{"formula": "Si(100)(2×1) with 0.5 ML OH and 0.5 ML H paired on each dimer, with OH confined to one side of the row", "case": "O atom (in a molecule with no bond to the surface; bonded to H and C; accepting an H bond from O, donating an H bond to O) of intact adsorbed iPrOH, adsorbed at an areal density of 0.85/nm²", "xc": "r²SCAN ΔSCF on r²SCAN+rVV10 geometries", "O 1s core-level binding energy (CLBE, from the surface's pre-adsorption vacuum level, aligned to one measured peak) [eV]": 536.99}
{"formula": "reaction of the Cl⁻ anion with Ga(OH)2(H2O)–NHGa(OH)2(H2O) (model compound for GaN) that cleaves the Ga–N linkage in water", "case": "3 additional explicit water molecules, 1 M etchant, pathway in which the metal first binds the incoming group", "xc": "r²SCAN-D4/SMD//B3LYP-D4", "remark": "this method missed its lab check; includes the metal's uptake of water; the metal may hold too few waters; forms with a further bridge, which can be much lower, were left out", "Gibbs free energy of association of the separated reactants into the reactant complex at 25 °C [kJ/mol]": -7.2, "ΔG of the intermediate vs. separated reactants (bond intact, new ligand other than H2O on the metal, 25 °C) [kJ/mol]": -18.6, "free energy of the second transition state (Ga–N bond breaking) relative to the isolated reactants at 25 °C [kJ/mol]": 34.1, "free energy of the product complex with respect to the isolated reactants at 25 °C [kJ/mol]": -32.9}
{"formula": "InAg2La", "sg": "No. 225", "case": "DFT-r2SCAN optimised crystal structure", "xc": "HSE06 + Boltzmann transport with a constant mean free path", "remark": "the same calculation in r2SCAN missed its lab check; the lattice has imaginary phonons at 295 K in one or more functionals", "apparent carrier conc. n_Hall at 295 K (from magnitude of avg. RH) [×10²² cm⁻³]": 1.52, "Hall mobility μH at 295 K per nanometer of mean free path [cm²/(V s)]": 2.05}
{"formula": "SiH2N(C(CH3)(NCH3))(CH3)* → Me-amd* + SiH2* on the Ru/Si-terminated (110) surface of CsCl-type RuSi", "case": "Me-amd: N,N'-dimethylacetamidinate", "xc": "r²SCAN+rVV10//rev-vdW-DF2", "remark": "the same calculation in rev-vdW-DF2 missed its lab check", "energy barrier for the surface reaction from the adsorbed initial state [eV]": 0.68}
{"formula": "a-SiO2 with an OH site density of 4.1 sites/nm²", "case": "reaction O-H* + Hf(OtBu)4 → O-Hf(OtBu)3* + tBuOH (Hf(OtBu)4 = tetrakis(tert-butoxo)hafnium) at a full inhibitor layer of (dimethylamino)trimethylsilane (bound by SiMe3(NMe2) + H* → SiC3H9* + C2H7N; 2.8 per nm²), 1.45 nm² supercell", "xc": "optB88-vdW//r²SCAN+rVV10", "remark": "not checked against measurements; one patch of a glass that a learned potential made; the slab has a lower form", "E(separated products) − E(separated reactants) [eV]": 0.77}
{"formula": "MoI4* + Si* -> MoI3* + SiI* step on the Si-terminated tetragonal MoSi2(112) slab", "xc": "harmonic transition-state theory on r²SCAN+rVV10//rev-vdW-DF2", "remark": "the same calculation in rev-vdW-DF2 missed its lab check on barriers; a lower path, on which other bonds change too, may exist", "log10 k_fwd (s⁻¹ per site, unit coverages) at 200 °C": -0.7, "log10 k_fwd (s⁻¹ per site, unit coverages) at 300 °C": 1.6, "log10 k_fwd (s⁻¹ per site, unit coverages) at 400 °C": 3.2}
{"formula": "decomposition of adsorbed COH to adsorbed OH and adsorbed atomic carbon on Si-terminated CoSi2(111)", "xc": "RPBE//rev-vdW-DF2", "remark": "not checked against measurements; the surface itself rearranges", "ΔEr (each adsorbed species calculated separately) [eV]": 0.08}
{"formula": "an antiparallel bilayer of PtS2 on GaS in AbbA BaC stacking", "case": "sites lettered from the bottom, anions in capitals, strained to a common lattice", "xc": "HSE06-D3(BJ) on r²SCAN+rVV10 geometries", "remark": "not checked against measurements", "Δφ (electrostatic potential in vacuum, above minus below) [mV]": -57.7}
{"formula": "the reactant complex of the gas-phase reaction HfCp2Cl2 + SiH3OH → Hf(OSiH3)CpCl2 + CpH", "case": "singlet; second reactant: a molecular model of a lone silanol, in its smallest model; surface modeled: silica", "xc": "ωB97M-V//ωB97X-D3(BJ)", "remark": "not checked against measurements", "ΔH_298 with respect to the isolated reactants [kJ/mol]": -28.5}
{"formula": "hydroxylated α-Al2O3(0001), with 15.3 bridging OH per nm²", "case": "band of the rock of CH3 bonded to Si (mixed with the bend of OH bonded to two Al; the 2nd highest in wavenumber of 3 such; 2 modes per cell) at the reacting site after the step O-H* + SiMe3Cl → O-SiMe3* + HCl, 1.4 nm² cell", "xc": "r²SCAN+rVV10", "remark": "such values missed their lab check in r2SCAN+rVV10; the product may have lower forms", "intensity-weighted band centre (harmonic) [cm^-1]": 765}
{"formula": "wurtzite Al0.75Sc0.25N with Ti on 8.33% of the cation sites and C on 8.33% of the anion sites", "case": "stress-free, one quasi-random Al32Sc12Ti4C4N44 cell, single domain", "xc": "DFT-PBEsol", "remark": "not checked against measurements", "stiffness coefficient C11 [GPa]": 300, "stiffness coefficient C12 [GPa]": 154, "stiffness coefficient C13 [GPa]": 131, "stiffness coefficient C33 [GPa]": 193, "stiffness coefficient C44 [GPa]": 101}
{"formula": "CH2C(C)CC(CH)CH2* + O* → CH2C(C)CC(CH)CH* + OH* step on the (10-15) surface of Ru", "xc": "optB88-vdW//rev-vdW-DF2", "remark": "the same calculation in rev-vdW-DF2 missed its lab check", "energy barrier measured from the isolated adsorbed reactants [eV]": 1.84}
{"formula": "InGaZnO4 (amorphous, bare surface)", "case": "Cl atom (bonded to Si, and to Zn of the surface) of intact adsorbed SiCl4, adsorbed at an areal density of 0.86/nm²", "xc": "r²SCAN ΔSCF on r²SCAN+rVV10 geometries", "remark": "its lab check passed, but had no case like this; one small patch, and a learned potential made the glass; at best metastable, as a reacted form is lower", "Cl 2p3/2 core-level binding energy (CLBE, from the surface's pre-adsorption vacuum level, aligned to one measured peak) [eV]": 205.59}
{"formula": "wurtzite GaN with Sc on 16.7% of the cation sites, with the dopants filling whole columns along c", "case": "stress-free, Ga40Sc8N48 cell, lowest unconstrained path found for polarization reversal in 48 formula units", "xc": "r²SCAN+rVV10", "remark": "not checked against measurements", "polarization switching barrier [meV per formula unit]": 101.3}
{"formula": "an O vacancy with added 2 H near the interface of Si4O5N2 on Si(001)", "case": "0.3 Å into the amorphous Si4O5N2 from interface 1", "xc": "DFT-r2SCAN", "remark": "one site in one model; not checked against measurements", "defect passivation energy with chemical potentials set by H2 molecules (Fermi energy at Si midgap, negative if exothermic) [eV]": -0.57}
{"formula": "cleavage of adsorbed C2H2 into 2 surface-bound CH fragments on the silicon-terminated (011) surface of PtSi (unit cell with b < a < c)", "xc": "rev-vdW-DF2", "remark": "not checked against measurements; the surface itself rearranges", "ΔEr (each adsorbed species calculated separately) [eV]": 1.86}